First-principles data

With PET-OMAD-S (machine-learned potential), we obtain for Nb4Zr2C3 (P-3m1) a lowest Γ-point phonon frequency excluding acoustic modes (imaginary reported as negative) of 37.07 cm-1.